Simulation summary

crystal & symmetry & theory & result \\
\hline
rubidium fluorosulfite & #11 & r²SCAN & square root of the a-axis mean-square displacement of O at 298 K 0.186 Å; r.m.s. amplitude of vibration of oxygen parallel to the b axis at 298 K 0.153 Å; u_rms,∥c(O, 298 K) 0.220 Å; square root of the a-axis mean-square displacement of F at 298 K 0.163 Å; r.m.s. amplitude of vibration of fluorine parallel to the b axis at 298 K 0.259 Å; u_rms,∥c(F, 298 K) 0.223 Å \\
TlKCl4 & #88 & r²SCAN+rVV10 & u_rms,∥c(K, 298 K) 0.178 Å; √⟨u_⊥c²⟩ of K at 298 K 0.184 Å; u_rms,∥c(Tl, 298 K) 0.182 Å; √⟨u_⊥c²⟩ of Tl at 298 K 0.161 Å; u_rms,∥c(Cl, 298 K) 0.186 Å; √⟨u_⊥c²⟩ of Cl at 298 K 0.203 Å \\
Ca4AsNSe & #107 & r²SCAN & u_rms,∥c(Ca, 298 K) 0.107 Å; √⟨u_⊥c²⟩ of Ca at 298 K 0.118 Å; u_rms,∥c(As, 298 K) 0.080 Å; √⟨u_⊥c²⟩ of As at 298 K 0.100 Å; u_rms,∥c(N, 298 K) 0.100 Å; √⟨u_⊥c²⟩ of N at 298 K 0.074 Å \\
BeMgSi2P4 & #82 & r²SCAN & u_rms,∥c(Mg, 298 K) 0.100 Å; √⟨u_⊥c²⟩ of Mg at 298 K 0.094 Å; u_rms,∥c(Be, 298 K) 0.095 Å; √⟨u_⊥c²⟩ of Be at 298 K 0.095 Å; u_rms,∥c(Si, 298 K) 0.075 Å; √⟨u_⊥c²⟩ of Si at 298 K 0.078 Å \\
RhZnY2O6 & #14 & r²SCAN & square root of the a-axis mean-square displacement of Y at 298 K 0.073 Å; r.m.s. amplitude of vibration of yttrium parallel to the b axis at 298 K 0.063 Å; u_rms,∥c(Y, 298 K) 0.075 Å; square root of the a-axis mean-square displacement of Zn at 298 K 0.077 Å; r.m.s. amplitude of vibration of zinc parallel to the b axis at 298 K 0.073 Å; u_rms,∥c(Zn, 298 K) 0.071 Å \\
double perovskite IrMgGd2O6 & - & r²SCAN & square root of the a-axis mean-square displacement of Ir at 298 K 0.053 Å; r.m.s. amplitude of vibration of iridium parallel to the b axis at 298 K 0.050 Å; u_rms,∥c(Ir, 298 K) 0.052 Å; square root of the a-axis mean-square displacement of O at 298 K 0.079 Å; r.m.s. amplitude of vibration of oxygen parallel to the b axis at 298 K 0.076 Å; u_rms,∥c(O, 298 K) 0.079 Å \\
double perovskite RuGdSr2O6 & - & r²SCAN & square root of the a-axis mean-square displacement of Ru at 298 K 0.055 Å; r.m.s. amplitude of vibration of ruthenium parallel to the b axis at 298 K 0.055 Å; u_rms,∥c(Ru, 298 K) 0.055 Å; square root of the a-axis mean-square displacement of O at 298 K 0.090 Å; r.m.s. amplitude of vibration of oxygen parallel to the b axis at 298 K 0.093 Å; u_rms,∥c(O, 298 K) 0.092 Å \\
Zr2InN & P63/mmc & r²SCAN & u_rms,∥c(Zr, 298 K) 0.057 Å; √⟨u_⊥c²⟩ of Zr at 298 K 0.059 Å; u_rms,∥c(In, 298 K) 0.063 Å; √⟨u_⊥c²⟩ of In at 298 K 0.096 Å; u_rms,∥c(N, 298 K) 0.072 Å; √⟨u_⊥c²⟩ of N at 298 K 0.065 Å \\
Ga2MgI8 & #12 & r²SCAN+rVV10 & square root of the a-axis mean-square displacement of I at 298 K 0.170 Å; r.m.s. amplitude of vibration of iodine parallel to the b axis at 298 K 0.188 Å; u_rms,∥c(I, 298 K) 0.161 Å \\
LiNdTiO4 & P4/nmm & r²SCAN & u_rms,∥c(O, 298 K) 0.091 Å; √⟨u_⊥c²⟩ of O at 298 K 0.086 Å \\
Cu2GaCrO4 & P-3m1 & r²SCAN+U & u_rms,∥c(Cu, 298 K) 0.058 Å; √⟨u_⊥c²⟩ of Cu at 298 K 0.113 Å; u_rms,∥c(Ga, 298 K) 0.071 Å; √⟨u_⊥c²⟩ of Ga at 298 K 0.058 Å; u_rms,∥c(Cr, 298 K) 0.061 Å; √⟨u_⊥c²⟩ of Cr at 298 K 0.058 Å \\
NbS2Br2 & #2 & r²SCAN+rVV10 & square root of the a-axis mean-square displacement of Nb at 298 K 0.080 Å; r.m.s. amplitude of vibration of niobium parallel to the b axis at 298 K 0.081 Å; u_rms,∥c(Nb, 298 K) 0.102 Å; square root of the a-axis mean-square displacement of S at 298 K 0.106 Å; r.m.s. amplitude of vibration of sulfur parallel to the b axis at 298 K 0.107 Å; u_rms,∥c(S, 298 K) 0.121 Å \\
Ba3SeS2 & #71 & r²SCAN+rVV10 & square root of the a-axis mean-square displacement of Ba at 298 K 0.101 Å; r.m.s. amplitude of vibration of barium parallel to the b axis at 298 K 0.103 Å; u_rms,∥c(Ba, 298 K) 0.101 Å; square root of the a-axis mean-square displacement of Se at 298 K 0.106 Å; r.m.s. amplitude of vibration of selenium parallel to the b axis at 298 K 0.102 Å; u_rms,∥c(Se, 298 K) 0.105 Å \\
PtMnNi2O8 & #10 & r²SCAN+U & square root of the a-axis mean-square displacement of Pt at 298 K 0.058 Å; r.m.s. amplitude of vibration of platinum parallel to the b axis at 298 K 0.047 Å; u_rms,∥c(Pt, 298 K) 0.058 Å; square root of the a-axis mean-square displacement of O at 298 K 0.085 Å; r.m.s. amplitude of vibration of oxygen parallel to the b axis at 298 K 0.065 Å; u_rms,∥c(O, 298 K) 0.082 Å \\
La3Si2O8Cl & #15 & r²SCAN & square root of the a-axis mean-square displacement of O at 298 K 0.100 Å; r.m.s. amplitude of vibration of oxygen parallel to the b axis at 298 K 0.089 Å; u_rms,∥c(O, 298 K) 0.086 Å; square root of the a-axis mean-square displacement of Cl at 298 K 0.111 Å; r.m.s. amplitude of vibration of chlorine parallel to the b axis at 298 K 0.111 Å; u_rms,∥c(Cl, 298 K) 0.283 Å \\
boron monoselenide & #166 & r²SCAN+rVV10 & u_rms,∥c(B, 298 K) 0.094 Å; √⟨u_⊥c²⟩ of B at 298 K 0.074 Å; u_rms,∥c(Se, 298 K) 0.090 Å; √⟨u_⊥c²⟩ of Se at 298 K 0.066 Å \\